DFT results

[DFT-r2SCAN] tetragonal Cr2Pd9Pt (space group P4/mmm, #123): formation energy = -0.1 eV per atom
[r2SCAN+U] tetragonal NiIr2O6 (space group P4_2/mnm, #136): plasma frequency = 1.47 eV, rms Fermi velocity = 1.81 ×10⁵ m/s, resistivity times mean free path = 46.6 ×10⁻¹⁶ Ω m², lowest plasma frequency = 1.02 eV, highest plasma frequency = 1.65 eV, resistivity times mean free path along best axis = 38.7 ×10⁻¹⁶ Ω m²